Ca2RhF8 (C2/m) / r²SCAN+D3(BJ) / maximum atom-resolved spin moment 0.616 μB